Calculated properties

monoclinic HfO2(010) with molybdenum(110) top and bottom electrodes, interstitial O (1.5 Å outside the electrode's outer plane; nearest its centre are O at 0.0 Å, Hf at 2.1 Å and Mo at 2.2 Å) in a stack / PBEsol on r2SCAN geometries (remark: atoms' shifts narrowly missed their lab check; one small model of the interface) / defect-induced initial-state ΔEB(Hf 4f) for one atom at a distance of 2.1 Å from the defect center: -0.06 eV / defect-induced initial-state ΔEB(Mo 3d) for one atom at a distance of 2.2 Å from the defect center: 0.20 eV / defect-induced Mo 3d XPS binding energy shift in the initial-state approximation, averaged over 2 atoms located 2.3 Å from the center of the defect: 0.25 eV / defect-induced initial-state ΔEB(Hf 4f) for one atom at a distance of 2.3 Å from the defect center: 0.13 eV / defect-induced initial-state ΔEB(O 1s) for one atom at a distance of 2.6 Å from the defect center: -0.19 eV / defect-induced initial-state ΔEB(O 1s) for one atom at a distance of 2.7 Å from the defect center: -0.17 eV
monoclinic HfO2(001) slab supported on non-crystalline SiO2, O vacancy (charge -2; 3.5 Å into the monoclinic HfO2 from the interface; nearest its centre are Hf at 1.8 Å, Hf at 1.9 Å and Hf at 2.0 Å) in a stack / PBEsol on HSE06 geometries (remark: atoms' shifts narrowly missed their lab check; one small model of the interface) / defect-induced initial-state ΔEB(Hf 4f) for one atom at a distance of 3.6 Å from the defect center: -0.62 eV / defect-induced initial-state ΔEB(O 1s) for one atom at a distance of 3.6 Å from the defect center: -0.42 eV / defect-induced initial-state ΔEB(Hf 4f) for one atom at a distance of 3.7 Å from the defect center: -0.43 eV
amorphous In3GaZn2O8 with an amorphous HfO2 overlayer, interstitial O (charge 0; 2.8 Å into the amorphous HfO2 from the interface; nearest its centre are O at 0.0 Å, Hf at 2.1 Å and Hf at 2.2 Å) in a stack / PBEsol on HSE06 geometries (remark: atoms' shifts narrowly missed their lab check; one small model of the interface; includes a wider rearrangement of the stack; atoms move off their sites) / defect-induced initial-state ΔEB(Hf 4f) for one atom at a distance of 3.7 Å from the defect center: 0.03 eV / defect-induced initial-state ΔEB(O 1s) for one atom at a distance of 3.8 Å from the defect center: -0.06 eV
amorphous Al2O3 with an amorphous HfO2 overlayer, interstitial H (charge +1; 0.7 Å into the amorphous HfO2 from the interface; nearest its centre are H at 0.0 Å, O at 1.0 Å and O at 1.6 Å) in a stack / PBEsol on HSE06 geometries (remark: atoms' shifts narrowly missed their lab check; one small model of the interface; includes a wider rearrangement of the stack) / defect-induced initial-state ΔEB(Hf 4f) for one atom at a distance of 2.8 Å from the defect center: 0.11 eV / defect-induced initial-state ΔEB(O 1s) for one atom at a distance of 2.8 Å from the defect center: 0.13 eV / defect-induced initial-state ΔEB(Al 2p) for one atom at a distance of 2.8 Å from the defect center: 0.07 eV / defect-induced initial-state ΔEB(O 1s) for one atom at a distance of 3.0 Å from the defect center: 0.26 eV / defect-induced chemical shift of the oxygen 1s binding energy (initial state, one atom, 3rd highest value among 3 environments at 3.1 Å from the defect centre): 0.11 eV / defect-induced ΔEB(O 1s) (initial state, one atom 3.1 Å from the defect center, 2nd highest of 3 distinct values there): 0.17 eV